Computed values

[RPBE//r2SCAN+rVV10] Si(100)-(2×1), with one H on each dimer atom, etch step (*Si)2(*SiH)SnF + HF(g) + H2O(g) → (*Si)(*SiH)SnF2 + *SiH + H2O(g) (HF breaking the Sn-Si back bond, with H2O as the proton's relay; Sn in place of the reacting Si atom), 1.18 nm² cell (remark: r2SCAN+rVV10 missed its lab check on barriers): barrier height measured from the adsorbed state = 1.77 eV, ETS − E_separated reactants = 1.30 eV, backward barrier from the adsorbed product state = 1.07 eV
[HSE06-D3(BJ)//r2SCAN+rVV10] (0001) face of alpha-quartz SiO₂ bearing 9.7 fluorine atoms per square nanometer, etch step (*O)2SiF2 + HF(g) + HF(g) → (*O)SiF3 + *OH + HF(g) (HF breaking the Si-O back bond, with a second HF as the proton's relay), periodic slab with a lateral area of 1.44 nm² (remark: r2SCAN+rVV10 missed its lab check on barriers): barrier height ΔE‡ above the adsorbed pre-reaction complex = 1.08 eV, energy of the transition state with respect to the infinitely separated reactants = 0.58 eV, backward barrier from the surface-bound products = 0.80 eV